DFT results

When BaHSCl (space group P63mc) is calculated with HSE06, the mean atomic volume is 27 Å³/atom.